- TaAsTe (Immm), (001) surface, 19.3 Å film: DFT-PBEsol E_vac − E_F 4.72 eV